Ti2Rh2CoCuAl2 (space group P-4m2) | PBEsol | unit-cell edge length a: 4.222 angstrom | cell length c: 5.987 angstrom
CaMgLa2 (space group P4mm) | r²SCAN | unit-cell edge length a: 3.758 angstrom | cell length c: 9.993 angstrom